Relaxed structures from a DFT study of N on O's site at the perfect basal screw dislocation in ZnO (P63mc)

They can include metastable forms and reference structures, such as a clean host or a free molecule. Learned potentials proposed many of the starting structures, and made any amorphous part.

The defect in the dipole's cell (NO287Zn288, charge +1, net moment 2 μB), relaxed in r2SCAN:
576
Lattice="16.8602 -15.5683 1.6174 16.7856 15.5684 -1.618 0 0 12.941" pbc="T T T"
O 23.586 7.45 -0.676
Zn 10.486 8.085 -0.659
O 12.352 7.481 -0.47
Zn 21.728 8.099 -0.485
O 21.727 10.076 -0.471
Zn 12.352 10.683 -0.483
O 21.729 4.882 -0.384
Zn 12.363 5.501 -0.398
O 17.976 7.483 -0.389
Zn 16.107 8.1 -0.383
O 16.106 10.078 -0.388
Zn 17.978 10.695 -0.382
O 16.112 4.886 -0.304
Zn 17.979 5.508 -0.301
O 17.965 12.672 -0.301
Zn 16.102 13.287 -0.292
O 12.34 2.286 -0.187
Zn 21.71 2.914 -0.212
O 17.967 2.288 -0.135
Zn 16.1 2.913 -0.129
O 16.14 -0.3 0.128
Zn 18.005 0.322 0.122
O 21.774 -0.303 0.184
Zn 12.384 0.325 0.193
O 3.927 2.287 0.207
Zn 30.113 2.916 0.184
O 17.999 -2.893 0.302
Zn 16.127 -2.273 0.297
Zn 23.603 0.347 0.306
O 12.387 -2.901 0.382
Zn 21.741 -2.282 0.393
O 10.539 -0.295 0.411
O 26.339 2.155 0.386
Zn 7.712 2.87 0.458
Zn 23.612 -4.861 0.648
O 23.615 -2.871 0.608
Zn 10.531 -2.258 0.581
O 7.712 4.85 0.585
Zn 26.377 5.488 0.621
O 10.526 -5.497 0.679
O 27.35 -5.494 0.933
Zn 24.518 8.1 0.94
Zn 6.8 -4.852 0.964
O 6.792 -2.875 1.009
Zn 27.326 -2.299 0.979
O 24.553 4.815 1.032
Zn 9.547 5.481 1.004
O 9.543 7.465 0.96
O 20.783 7.482 1.131
Zn 13.297 8.097 1.147
O 13.296 10.081 1.128
Zn 20.785 10.698 1.147
O 29.178 -2.888 1.233
Zn 4.929 -2.27 1.223
N 27.341 -0.293 1.2
Zn 24.538 2.85 1.171
O 13.306 4.883 1.219
Zn 20.784 5.51 1.232
O 15.164 7.484 1.234
Zn 18.916 8.102 1.229
O 18.916 10.078 1.234
Zn 15.169 10.689 1.232
Zn 6.779 0.357 1.288
O 9.487 2.254 1.251
O 18.92 4.887 1.316
Zn 15.172 5.506 1.313
O 15.153 12.668 1.319
Zn 18.909 13.293 1.318
O 4.935 -0.296 1.433
O 20.769 2.281 1.407
Zn 13.29 2.913 1.433
O 32.952 -0.307 1.493
Zn 1.181 0.32 1.496
Zn 29.208 0.338 1.476
O 15.156 2.291 1.487
Zn 18.905 2.915 1.481
O 18.956 -0.302 1.742
Zn 15.195 0.322 1.743
O 15.181 -13.292 1.752
Zn 18.93 -12.653 1.754
O 13.333 -0.301 1.814
Zn 20.813 0.331 1.791
O 29.168 2.281 1.816
Zn 4.874 2.919 1.827
O 18.939 -10.681 1.919
Zn 15.2 -10.061 1.926
O 15.192 -2.896 1.916
Zn 18.935 -2.276 1.918
O 13.332 -10.695 2.023
Zn 20.805 -10.056 2.001
O 15.191 -8.09 2.002
Zn 18.935 -7.465 2.004
O 18.939 -5.488 1.999
Zn 15.193 -4.87 2.004
O 20.806 -2.895 2.014
Zn 13.323 -2.271 1.997
O 24.676 -0.267 1.989
Zn 9.549 0.341 2.019
O 6.706 2.258 2.048
Zn 27.318 2.908 2.002
O 20.804 -8.08 2.099
Zn 13.324 -7.469 2.088
O 13.327 -5.497 2.101
Zn 20.806 -4.875 2.084
O 9.575 -2.884 2.202
Zn 24.562 -2.256 2.218
O 27.329 4.851 2.236
Zn 6.757 5.479 2.206
O 9.585 -8.114 2.275
Zn 24.549 -7.475 2.29
O 24.56 -5.485 2.266
Zn 9.588 -4.857 2.293
O 7.736 -5.494 2.582
Zn 26.411 -4.874 2.554
O 26.414 -2.87 2.618
Zn 7.744 -2.242 2.633
O 10.507 4.865 2.62
Zn 23.593 5.477 2.642
O 23.585 7.451 2.554
Zn 10.486 8.091 2.576
Zn 21.727 8.1 2.749
O 3.988 -2.893 2.838
O 23.543 2.234 2.807
O 21.729 4.881 2.848
Zn 12.362 5.502 2.836
O 12.351 7.482 2.763
O 17.976 7.482 2.845
O 16.107 10.075 2.846
O 21.727 10.076 2.764
Zn 12.359 10.681 2.757
Zn 30.153 -2.286 2.859
O 7.791 -0.269 2.864
Zn 26.388 0.359 2.89
Zn 10.485 2.902 2.869
O 16.112 4.885 2.929
Zn 17.978 5.507 2.933
Zn 16.107 8.097 2.852
Zn 17.978 10.695 2.853
O 17.967 12.672 2.932
Zn 16.1 13.285 2.941
O 30.159 -0.309 3.05
O 12.34 2.285 3.048
Zn 21.705 2.913 3.023
O 2.123 -0.302 3.11
Zn 3.989 0.337 3.058
Zn 32.032 0.318 3.119
O 17.966 2.288 3.098
Zn 16.099 2.912 3.105
O 17.989 -13.283 3.37
Zn 16.128 -12.657 3.368
O 16.14 -0.3 3.362
O 21.785 -0.307 3.408
Zn 12.383 0.324 3.428
Zn 18.005 0.321 3.355
O 3.928 2.288 3.441
Zn 30.119 2.916 3.442
O 16.133 -10.689 3.543
Zn 18.002 -10.059 3.537
O 17.998 -2.894 3.536
Zn 16.127 -2.273 3.531
O 21.748 -10.676 3.618
Zn 12.401 -10.062 3.642
O 17.997 -8.085 3.622
Zn 16.129 -7.464 3.619
O 16.131 -5.49 3.623
Zn 17.999 -4.869 3.616
O 12.386 -2.902 3.617
Zn 21.746 -2.284 3.628
O 10.539 -0.296 3.646
Zn 23.614 0.348 3.57
O 26.316 2.245 3.614
O 12.385 -8.094 3.708
Zn 21.75 -7.472 3.715
O 21.755 -5.489 3.701
Zn 12.389 -4.873 3.718
Zn 7.712 2.869 3.692
O 23.62 -2.876 3.836
Zn 10.53 -2.259 3.817
O 7.712 4.848 3.819
O 23.61 -8.105 3.907
Zn 10.523 -7.469 3.895
O 10.526 -5.496 3.914
Zn 23.613 -4.864 3.886
Zn 26.375 5.483 3.86
O 27.35 -5.489 4.165
Zn 6.8 -4.851 4.2
O 6.792 -2.874 4.244
Zn 9.547 5.477 4.238
O 9.544 7.46 4.193
Zn 24.517 8.096 4.175
Zn 27.361 -2.28 4.271
O 24.541 4.839 4.266
Zn 24.531 2.872 4.403
O 20.783 7.482 4.365
Zn 13.298 8.089 4.384
O 13.301 10.068 4.367
Zn 20.784 10.698 4.382
O 29.214 -2.908 4.47
Zn 4.929 -2.27 4.459
O 27.373 -0.311 4.456
Zn 6.78 0.357 4.524
O 9.487 2.252 4.486
O 13.305 4.882 4.452
O 18.919 4.885 4.55
Zn 15.172 5.502 4.548
Zn 20.783 5.511 4.465
O 15.167 7.478 4.469
Zn 18.915 8.102 4.464
O 18.916 10.078 4.469
Zn 15.17 10.686 4.468
O 20.764 2.277 4.64
O 15.162 12.662 4.557
Zn 18.907 13.292 4.553
O 4.936 -0.296 4.668
O 32.962 -0.31 4.73
Zn 1.187 0.319 4.733
Zn 29.22 0.313 4.684
O 15.156 2.29 4.722
Zn 13.29 2.912 4.667
Zn 18.902 2.913 4.715
O 15.187 -13.287 4.988
Zn 18.93 -12.653 4.989
O 13.334 -0.302 5.049
O 18.957 -0.303 4.973
Zn 15.195 0.321 4.978
Zn 20.817 0.327 5.019
O 29.16 2.27 5.049
Zn 4.874 2.917 5.062
O 18.938 -10.68 5.154
Zn 15.203 -10.061 5.163
Zn 20.806 -10.058 5.236
O 15.192 -8.089 5.237
Zn 18.935 -7.466 5.239
O 18.939 -5.489 5.234
Zn 15.193 -4.869 5.239
O 15.192 -2.896 5.151
O 20.807 -2.897 5.245
Zn 13.323 -2.272 5.232
Zn 18.936 -2.277 5.152
O 24.629 -0.279 5.215
Zn 27.311 2.898 5.242
O 13.335 -10.692 5.26
O 20.804 -8.082 5.333
Zn 13.326 -7.467 5.327
O 13.328 -5.496 5.337
Zn 20.806 -4.877 5.319
Zn 9.549 0.339 5.254
O 6.707 2.257 5.283
O 9.574 -2.885 5.438
Zn 6.756 5.474 5.441
O 9.585 -8.113 5.51
Zn 24.548 -7.483 5.525
O 24.555 -5.497 5.5
Zn 9.588 -4.859 5.53
Zn 24.563 -2.256 5.456
O 27.328 4.853 5.475
O 7.735 -5.496 5.817
Zn 26.407 -4.879 5.794
O 23.582 7.457 5.791
Zn 10.488 8.08 5.811
O 26.397 -2.896 5.872
Zn 7.744 -2.242 5.869
O 10.506 4.862 5.855
Zn 23.587 5.482 5.881
O 23.533 2.244 6.035
O 12.354 7.473 6.001
Zn 21.724 8.101 5.985
O 21.724 10.078 6
Zn 12.359 10.674 5.989
O 3.988 -2.893 6.073
Zn 30.158 -2.291 6.096
O 7.79 -0.27 6.101
Zn 26.371 0.326 6.087
Zn 10.485 2.899 6.104
O 21.722 4.883 6.084
Zn 12.363 5.496 6.072
O 17.978 7.481 6.081
Zn 16.108 8.095 6.087
O 16.109 10.072 6.083
Zn 17.978 10.695 6.088
O 16.112 4.883 6.165
Zn 17.979 5.506 6.168
O 17.969 12.671 6.169
Zn 16.101 13.285 6.177
O 2.126 -0.303 6.348
O 30.164 -0.319 6.284
Zn 3.991 0.336 6.295
O 12.341 2.284 6.283
O 17.966 2.287 6.333
Zn 16.098 2.91 6.34
Zn 21.698 2.914 6.258
Zn 32.028 0.313 6.351
O 17.993 -13.283 6.606
Zn 16.133 -12.658 6.607
O 16.141 -0.3 6.597
O 21.764 -0.306 6.647
Zn 18.007 0.32 6.588
Zn 12.384 0.322 6.663
O 3.929 2.287 6.678
Zn 30.112 2.905 6.668
O 16.135 -10.689 6.78
Zn 18.003 -10.059 6.773
O 17.998 -2.894 6.77
Zn 16.127 -2.273 6.766
Zn 23.601 0.347 6.789
O 26.311 2.233 6.849
O 21.747 -10.678 6.853
Zn 12.398 -10.065 6.881
O 12.385 -8.095 6.944
O 17.997 -8.086 6.858
Zn 16.129 -7.465 6.856
O 16.131 -5.491 6.858
O 21.751 -5.494 6.936
Zn 17.999 -4.87 6.85
O 12.387 -2.902 6.853
Zn 21.741 -2.281 6.863
O 10.539 -0.296 6.881
Zn 7.712 2.866 6.928
Zn 21.749 -7.475 6.951
Zn 12.389 -4.874 6.954
O 23.608 -8.112 7.143
Zn 10.522 -7.473 7.131
O 10.526 -5.498 7.149
Zn 23.611 -4.869 7.118
O 23.608 -2.886 7.07
Zn 10.53 -2.26 7.052
O 7.711 4.845 7.055
Zn 26.373 5.48 7.095
O 27.354 -5.505 7.402
Zn 6.799 -4.853 7.435
O 9.543 7.454 7.429
Zn 24.517 8.096 7.411
O 6.79 -2.875 7.48
Zn 27.358 -2.285 7.496
O 24.539 4.839 7.501
Zn 9.546 5.472 7.473
Zn 24.532 2.867 7.625
O 20.782 7.484 7.602
Zn 13.3 8.087 7.618
O 13.302 10.066 7.604
Zn 20.783 10.699 7.619
O 29.213 -2.916 7.707
Zn 4.928 -2.271 7.695
O 27.372 -0.319 7.674
O 9.487 2.252 7.722
O 13.307 4.88 7.69
Zn 20.781 5.511 7.702
O 15.169 7.478 7.705
Zn 18.914 8.102 7.7
O 18.914 10.079 7.707
Zn 15.17 10.686 7.701
Zn 6.779 0.355 7.761
O 18.917 4.886 7.786
Zn 15.174 5.501 7.784
O 15.161 12.663 7.793
Zn 18.905 13.293 7.79
O 4.934 -0.297 7.907
Zn 29.217 0.306 7.903
O 20.76 2.28 7.878
Zn 13.291 2.91 7.903
O 32.963 -0.31 7.967
Zn 1.186 0.32 7.968
O 15.158 2.289 7.959
Zn 18.898 2.914 7.951
O 15.187 -13.289 8.222
Zn 18.932 -12.653 8.225
O 18.949 -0.303 8.211
Zn 15.197 0.32 8.213
O 13.335 -0.302 8.285
Zn 20.809 0.329 8.256
O 29.159 2.264 8.284
Zn 4.874 2.916 8.299
O 18.938 -10.681 8.391
Zn 15.201 -10.064 8.398
O 15.193 -2.896 8.386
Zn 18.932 -2.276 8.387
O 24.62 -0.286 8.443
O 13.334 -10.699 8.496
Zn 20.806 -10.059 8.472
O 15.192 -8.092 8.473
Zn 18.935 -7.467 8.475
O 18.937 -5.49 8.469
Zn 15.193 -4.87 8.475
O 20.801 -2.899 8.48
Zn 13.324 -2.272 8.468
Zn 9.549 0.339 8.489
O 6.707 2.257 8.521
Zn 27.307 2.89 8.464
O 20.803 -8.084 8.569
Zn 13.326 -7.469 8.562
O 13.328 -5.497 8.573
Zn 20.804 -4.878 8.552
O 9.584 -8.115 8.747
O 24.553 -5.504 8.733
O 9.575 -2.886 8.673
Zn 24.56 -2.263 8.679
O 27.326 4.845 8.712
Zn 6.756 5.473 8.677
Zn 24.548 -7.488 8.759
Zn 9.588 -4.861 8.765
Zn 26.406 -4.886 9.02
O 23.583 7.456 9.028
Zn 10.489 8.077 9.043
O 7.735 -5.495 9.053
O 26.391 -2.905 9.102
Zn 7.744 -2.244 9.104
O 10.507 4.863 9.092
Zn 23.588 5.48 9.114
O 12.355 7.475 9.237
Zn 21.725 8.101 9.22
O 21.725 10.078 9.235
Zn 12.358 10.676 9.22
O 3.986 -2.892 9.31
Zn 30.156 -2.293 9.325
O 7.791 -0.271 9.336
Zn 26.371 0.324 9.283
O 23.533 2.244 9.268
Zn 10.485 2.9 9.341
O 21.723 4.885 9.32
Zn 12.364 5.496 9.308
O 17.976 7.482 9.317
Zn 16.107 8.098 9.323
O 16.106 10.076 9.321
Zn 17.976 10.696 9.324
O 16.112 4.884 9.402
Zn 17.979 5.507 9.405
O 17.962 12.674 9.407
Zn 16.095 13.285 9.413
O 30.159 -0.32 9.522
Zn 3.985 0.335 9.532
O 12.341 2.285 9.519
Zn 21.698 2.916 9.491
O 2.118 -0.302 9.589
Zn 32.023 0.313 9.581
O 17.967 2.288 9.572
Zn 16.099 2.911 9.577
O 17.993 -13.283 9.842
Zn 16.131 -12.659 9.839
O 16.14 -0.301 9.834
Zn 18.006 0.321 9.827
O 21.759 -0.307 9.884
Zn 12.385 0.323 9.898
O 3.928 2.286 9.914
Zn 30.112 2.905 9.894
O 16.134 -10.69 10.016
Zn 18.002 -10.06 10.009
O 17.998 -2.895 10.008
Zn 16.127 -2.273 10.003
Zn 23.595 0.344 10.005
O 21.746 -10.679 10.09
Zn 12.396 -10.07 10.112
O 17.997 -8.086 10.094
Zn 16.129 -7.467 10.091
O 16.131 -5.492 10.094
Zn 17.998 -4.871 10.086
O 12.387 -2.903 10.088
Zn 21.737 -2.283 10.094
O 10.539 -0.295 10.117
O 26.312 2.221 10.086
O 12.385 -8.1 10.179
Zn 21.748 -7.476 10.185
O 21.748 -5.494 10.171
Zn 12.388 -4.875 10.189
Zn 7.712 2.869 10.164
Zn 23.608 -4.873 10.347
O 23.603 -2.889 10.3
Zn 10.531 -2.259 10.287
O 7.711 4.849 10.292
Zn 26.375 5.473 10.329
O 23.607 -8.112 10.379
Zn 10.521 -7.475 10.366
O 10.526 -5.501 10.385
O 27.356 -5.508 10.633
Zn 24.519 8.093 10.647
Zn 6.8 -4.854 10.671
O 6.791 -2.876 10.715
Zn 27.356 -2.298 10.711
O 24.541 4.836 10.736
Zn 9.547 5.478 10.709
O 9.542 7.462 10.666
O 20.783 7.483 10.838
O 13.296 10.077 10.844
O 29.212 -2.911 10.944
Zn 4.929 -2.271 10.93
O 27.367 -0.327 10.89
Zn 24.533 2.865 10.851
O 13.306 4.882 10.926
Zn 20.784 5.511 10.939
O 15.165 7.482 10.941
Zn 13.298 8.094 10.854
Zn 18.916 8.103 10.935
O 18.915 10.079 10.941
Zn 15.167 10.691 10.938
Zn 20.784 10.698 10.854
Zn 6.779 0.357 10.995
O 9.487 2.254 10.958
O 18.92 4.887 11.023
Zn 15.173 5.504 11.019
O 15.147 12.673 11.032
Zn 18.908 13.293 11.024
O 4.935 -0.297 11.141
Zn 29.212 0.308 11.128
O 20.769 2.281 11.118
Zn 13.291 2.912 11.139
O 32.94 -0.308 11.213
Zn 1.172 0.318 11.207
O 15.157 2.29 11.194
Zn 18.905 2.914 11.188
O 18.953 -0.302 11.449
Zn 15.195 0.321 11.45
O 15.187 -13.29 11.457
Zn 18.93 -12.654 11.462
O 13.334 -0.301 11.521
Zn 20.812 0.329 11.495
O 29.165 2.26 11.517
Zn 4.874 2.918 11.534
O 18.939 -10.682 11.627
Zn 15.198 -10.066 11.633
O 15.192 -2.897 11.622
Zn 18.934 -2.276 11.623
O 13.331 -10.701 11.732
Zn 20.805 -10.058 11.708
O 15.191 -8.093 11.709
Zn 18.935 -7.465 11.71
O 18.939 -5.489 11.706
Zn 15.192 -4.871 11.71
O 20.805 -2.895 11.72
Zn 13.324 -2.271 11.703
O 24.611 -0.293 11.676
Zn 9.549 0.341 11.724
Zn 27.315 2.876 11.688
O 20.804 -8.082 11.806
Zn 13.324 -7.472 11.797
O 13.328 -5.499 11.809
Zn 20.806 -4.876 11.789
O 6.706 2.258 11.755
O 9.575 -2.885 11.908
Zn 24.55 -2.277 11.906
Zn 6.756 5.478 11.914
O 9.586 -8.122 11.984
Zn 24.545 -7.486 11.994
O 24.545 -5.5 11.97
Zn 9.588 -4.859 11.999
O 27.322 4.823 11.951
Zn 26.403 -4.904 12.249
O 7.736 -5.498 12.288
O 26.386 -2.919 12.322
Zn 7.744 -2.242 12.339
O 10.506 4.866 12.327
Zn 23.595 5.474 12.353
O 3.987 -2.893 12.544
Zn 26.351 0.283 12.477
O 23.555 2.246 12.513
Zn 30.148 -2.285 12.561
O 7.791 -0.27 12.57
Zn 10.485 2.903 12.576
O 2.12 -0.302 12.818
O 30.113 -0.306 12.788
Zn 3.986 0.336 12.764
Zn 32.006 0.314 12.827
O 17.989 -13.285 13.078
Zn 16.128 -12.66 13.074
Zn 18.001 -10.06 13.243
O 16.133 -10.691 13.251
O 21.748 -10.677 13.325
Zn 12.39 -10.072 13.346
O 17.997 -8.086 13.329
Zn 16.129 -7.465 13.324
O 16.131 -5.491 13.329
Zn 17.998 -4.869 13.322
O 12.382 -8.103 13.414
Zn 21.749 -7.47 13.422
O 21.754 -5.487 13.408
Zn 12.389 -4.872 13.423
O 23.609 -8.106 13.618
Zn 10.522 -7.469 13.599
